DFT results

We ran DD-PBE0 on H interstitial in amorphous In-Zn-O (In:Zn = 1:3) (E_F at CBM, ½H2 as reference state, 153-atom structure no. 1) (remark: a learned potential made the glass; not checked against measurements; includes a lasting rearrangement of the glass) and found that its formation energy of a hydroxyl with two nearby trapped electrons at the most stable site in charge state -1 is -0.37 eV.

We ran HSE06 on vacant O site in amorphous In–Ga–Zn oxide (In:Ga:Zn = 5:1:3) (E_F at CBM, ½O2 as reference state, 168-atom structure no. 3) (remark: a learned potential made the glass; not checked against measurements) and found that its formation energy of the most favorable site in the +2 charge state is 1.38 eV and its formation energy of the most favorable site in the 0 charge state is 2.66 eV.

We ran HSE06 on V_O in amorphous Ga-Zn-O (Ga:Zn = 5:1 at. ratio) (E_F at CBM, ½O2 as reference state, 174-atom structure no. 4) (remark: a learned potential made the glass; not checked against measurements) and found that its formation energy of the most favorable site in the +2 charge state is 3.95 eV and its formation energy of the most favorable site in the 0 charge state is 2.55 eV.

We ran HSE06 on vacant O site in amorphous In–Ga–Zn oxide (In:Ga:Zn = 5:1:6) (E_F at CBM, ½O2 as reference state, 162-atom structure no. 7) (remark: a learned potential made the glass; not checked against measurements; corrected for the glass's own relaxation) and found that its formation energy of the most favorable site in the +2 charge state is 1.41 eV.

When vacant O site in amorphous In–Ga–Zn oxide (In:Ga:Zn = 2:1:3) (E_F at CBM, ½O2 as reference state, 162-atom structure no. 4) is calculated with DD-PBE0 (remark: a learned potential made the glass; not checked against measurements), the formation energy of the most favorable site in the 0 charge state is 2.48 eV.

When H interstitial in amorphous In-Ga-O (In:Ga = 2:1) (E_F at CBM, ½H2 as reference state, 180-atom structure no. 8) is calculated with HISS (remark: a learned potential made the glass; not checked against measurements), the formation energy of the most favorable site in the +1 charge state is -1.03 eV and the formation energy E_f at the most favorable site for charge -1, with the -1 state restricted to the hydride is 0.59 eV.

When an O vacancy in amorphous InGaZnO4 (cooled at 270 K/ps) (168-atom sample no. 4, Fermi level at the conduction band minimum, against ½O2) is calculated with r²SCAN (remark: a learned potential made the glass; not checked against measurements), the formation energy of the most favorable site in the +2 charge state is 1.65 eV and the formation energy of the most favorable site in the 0 charge state is 2.83 eV.

We ran r²SCAN on vacant O site in amorphous In–Ga–Zn oxide (In:Ga:Zn = 10:1:1) (E_F at CBM, ½O2 as reference state, 177-atom structure no. 3) (remark: a learned potential made the glass; not checked against measurements; corrected for the glass's own relaxation) and found that its formation energy of the most favorable site in the +2 charge state is 0.66 eV.

We ran DD-PBE0 on an O vacancy in amorphous Ga-Zn oxide (Ga:Zn = 1:1) (162-atom sample no. 4, Fermi level at the conduction band minimum, against ½O2) (remark: a learned potential made the glass; not checked against measurements; corrected for the glass's own relaxation) and found that its formation energy of the most favorable site in the +2 charge state is 4.17 eV and its formation energy of the most favorable site in the 0 charge state is 2.91 eV.

We ran r²SCAN on hydrogen interstitial in a-Ga2O3 (E_F at CBM, ½H2 as reference state, 180-atom structure no. 2) (remark: a learned potential made the glass; not checked against measurements) and found that its formation energy of the most favorable site in the +1 charge state is -0.30 eV and its formation energy E_f at the most favorable site for charge -1, with the -1 state restricted to the hydride is -0.07 eV.

We ran r²SCAN on H interstitial in amorphous In-Ga-Zn-O (In:Ga:Zn = 4:1:1) (mean over samples, E_F = E_c, versus ½H2) (remark: a learned potential made the glass; not checked against measurements) and found that its formation energy of the most favorable site in the +1 charge state is -1.55 eV and its formation energy E_f at the most favorable site for charge -1, with the -1 state restricted to the hydride is 0.92 eV.

We ran HISS on interstitial H in amorphous In-Ga oxide (In:Ga = 3:1) (mean over samples, Fermi level at the conduction band minimum, against ½H2) (remark: a learned potential made the glass; not checked against measurements) and found that its formation energy of the most favorable site in the +1 charge state is -1.04 eV and its formation energy E_f at the most favorable site for charge -1, with the -1 state restricted to the hydride is 0.54 eV.

We ran r²SCAN on H interstitial in amorphous Ga-Zn-O (Ga:Zn = 1:2) (mean over samples, E_F = E_c, versus ½H2) (remark: a learned potential made the glass; not checked against measurements) and found that its formation energy of the most favorable site in the +1 charge state is -0.95 eV and its formation energy E_f at the most favorable site for charge -1, with the -1 state restricted to the hydride is 0.29 eV.

We ran r²SCAN on an O vacancy in amorphous In-Ga-Zn oxide (In:Ga:Zn = 1:2:1) (171-atom sample no. 5, Fermi level at the conduction band minimum, against ½O2) (remark: a learned potential made the glass; not checked against measurements; corrected for the glass's own relaxation) and found that its formation energy of the most favorable site in the +2 charge state is 2.58 eV and its formation energy of the most favorable site in the 0 charge state is 2.53 eV.

We ran HSE06 on V_O in amorphous In-Ga-O (In:Ga = 1:2 at. ratio) (E_F at CBM, ½O2 as reference state, 180-atom structure no. 2) (remark: a learned potential made the glass; not checked against measurements) and found that its formation energy of the most favorable site in the 0 charge state is 2.45 eV.

When H interstitial in amorphous In-Ga-Zn-O (In:Ga:Zn = 2:1:2) (E_F at CBM, ½H2 as reference state, 161-atom structure no. 3) is calculated with HSE06 (remark: a learned potential made the glass; not checked against measurements), the formation energy of the most favorable site in the +1 charge state is -1.14 eV, the formation energy E_f at the most favorable site for charge -1, with the -1 state restricted to the hydride is 1.02 eV and the formation energy of a hydroxyl with two nearby trapped electrons at the most stable site in charge state -1 is 0.40 eV.

When H interstitial in amorphous In-Zn-O (In:Zn = 1:1) (E_F at CBM, ½H2 as reference state, 162-atom structure no. 4) is calculated with HISS (remark: a learned potential made the glass; not checked against measurements; includes a lasting rearrangement of the glass), the formation energy of a hydroxyl with two nearby trapped electrons at the most stable site in charge state -1 is -0.44 eV.

When an O vacancy in amorphous In-Ga-Zn oxide (In:Ga:Zn = 1:4:1) (174-atom sample no. 4, Fermi level at the conduction band minimum, against ½O2) is calculated with HSE06 (remark: a learned potential made the glass; not checked against measurements), the formation energy of the most favorable site in the +2 charge state is 2.86 eV and the formation energy of the most favorable site in the 0 charge state is 2.34 eV.

We ran DD-PBE0 on V_O in amorphous Ga-Zn-O (Ga:Zn = 2:1 at. ratio) (E_F at CBM, ½O2 as reference state, 168-atom structure no. 3) (remark: a learned potential made the glass; not checked against measurements) and found that its formation energy of the most favorable site in the +2 charge state is 4.28 eV and its formation energy of the most favorable site in the 0 charge state is 3.10 eV.

When an O vacancy in amorphous In-Zn oxide (In:Zn = 1:5) (150-atom sample no. 5, Fermi level at the conduction band minimum, against ½O2) is calculated with HSE06 (relaxed in HSE06) (remark: a learned potential made the glass; not checked against measurements), the formation energy of the most favorable site in the +2 charge state is 2.15 eV and the formation energy of the most favorable site in the 0 charge state is 2.25 eV.

When H interstitial in amorphous In-Ga-Zn-O (In:Ga:Zn = 1:3:6) (E_F at CBM, ½H2 as reference state, 154-atom structure no. 3) is calculated with HSE06 (relaxed in HSE06) (remark: a learned potential made the glass; not checked against measurements), the formation energy of the most favorable site in the +1 charge state is -0.68 eV, the formation energy E_f at the most favorable site for charge -1, with the -1 state restricted to the hydride is 0.38 eV and the formation energy of a hydroxyl with two nearby trapped electrons at the most stable site in charge state -1 is 0.44 eV.

We ran HISS on an O vacancy in amorphous In-Ga-Zn oxide (In:Ga:Zn = 2:1:1) (171-atom sample no. 5, Fermi level at the conduction band minimum, against ½O2) (remark: a learned potential made the glass; not checked against measurements) and found that its formation energy of the most favorable site in the 0 charge state is 2.11 eV.

When interstitial H in amorphous Ga-Zn oxide (Ga:Zn = 1:5) (150-atom sample no. 3, Fermi level at the conduction band minimum, against ½H2) is calculated with HSE06 (remark: a learned potential made the glass; not checked against measurements), the formation energy of the most favorable site in the +1 charge state is -0.64 eV, the formation energy E_f at the most favorable site for charge -1, with the -1 state restricted to the hydride is 0.44 eV and the formation energy of a hydroxyl with two nearby trapped electrons at the most stable site in charge state -1 is 0.22 eV.

When H interstitial in amorphous In-Ga-Zn-O (In:Ga:Zn = 1:1:2) (E_F at CBM, ½H2 as reference state, 162-atom structure no. 3) is calculated with HSE06 (remark: a learned potential made the glass; not checked against measurements; includes a lasting rearrangement of the glass), the formation energy of a hydroxyl with two nearby trapped electrons at the most stable site in charge state -1 is 0.57 eV.

When V_O in amorphous In-Ga-O (In:Ga = 1:1 at. ratio) (E_F at CBM, ½O2 as reference state, 180-atom structure no. 4) is calculated with r²SCAN (remark: a learned potential made the glass; not checked against measurements; corrected for the glass's own relaxation), the formation energy of the most favorable site in the +2 charge state is 1.74 eV.

When an O vacancy in amorphous In-Zn oxide (In:Zn = 5:1) (174-atom sample no. 2, Fermi level at the conduction band minimum, against ½O2) is calculated with HSE06 (remark: a learned potential made the glass; not checked against measurements), the formation energy of the most favorable site in the +2 charge state is 1.20 eV and the formation energy of the most favorable site in the 0 charge state is 2.02 eV.

We ran HSE06 on an O vacancy in amorphous In-Ga-Zn oxide (In:Ga:Zn = 3:1:2) (mean over samples, Fermi level at the conduction band minimum, against ½O2) (remark: a learned potential made the glass; not checked against measurements) and found that its formation energy of the most favorable site in the +2 charge state is 1.49 eV and its formation energy of the most favorable site in the 0 charge state is 2.34 eV.

When vacant O site in amorphous In–Ga–Zn oxide (In:Ga:Zn = 2:3:1) (E_F at CBM, ½O2 as reference state, 174-atom structure no. 6) is calculated with DD-PBE0 (remark: a learned potential made the glass; not checked against measurements), the formation energy of the most favorable site in the +2 charge state is 3.05 eV and the formation energy of the most favorable site in the 0 charge state is 2.56 eV.

We ran DD-PBE0 on interstitial H in amorphous In-Ga-Zn oxide (In:Ga:Zn = 1:1:4) (156-atom sample no. 2, Fermi level at the conduction band minimum, against ½H2) (remark: a learned potential made the glass; not checked against measurements) and found that its formation energy of the most favorable site in the +1 charge state is -0.90 eV and its formation energy E_f at the most favorable site for charge -1, with the -1 state restricted to the hydride is 0.34 eV.

When interstitial H in amorphous In-Ga-Zn oxide (In:Ga:Zn = 2:2:1) (168-atom sample no. 4, Fermi level at the conduction band minimum, against ½H2) is calculated with HISS (remark: a learned potential made the glass; not checked against measurements; includes a lasting rearrangement of the glass), the formation energy of a hydroxyl with two nearby trapped electrons at the most stable site in charge state -1 is -0.91 eV.

When H interstitial in amorphous In-Ga-Zn-O (In:Ga:Zn = 3:1:1) (E_F at CBM, ½H2 as reference state, 168-atom structure no. 3) is calculated with r²SCAN (remark: a learned potential made the glass; not checked against measurements), the formation energy of the most favorable site in the +1 charge state is -1.39 eV and the formation energy E_f at the most favorable site for charge -1, with the -1 state restricted to the hydride is 1.30 eV.

We ran HSE06 on H interstitial in amorphous In-Ga-O (In:Ga = 1:5) (E_F at CBM, ½H2 as reference state, 180-atom structure no. 3) (remark: a learned potential made the glass; not checked against measurements; includes a lasting rearrangement of the glass) and found that its formation energy of a hydroxyl with two nearby trapped electrons at the most stable site in charge state -1 is 0.36 eV.